Calculated properties

r2SCAN molecular dynamics gives the recoil ejection of Cu from the surface of initially bare Cu(111), then modified (added Cl: 9.1 per nm²) (kick along the outward normal to the Cu atom, which has 9 Cu-Cu and 3 Cu-Cl bonds to the surface and lies 1.60 Å below the highest atom, 0.66 nm² cell at 0 K, one trajectory after a recoil of 7.485 eV) a greatest force pulling the Cu back of 1.98 eV/Å, a rise of the Cu at the greatest force of 3.63 Å, an angle of its flight from the normal (as the Cu comes clear) of 0 degrees, a kinetic energy of its lateral motion (as the Cu comes clear) of 0.00 eV, a kinetic energy of the slab (as the Cu comes clear) of 0.70 eV and a largest displacement in the slab (as the Cu comes clear) of 0.60 Å.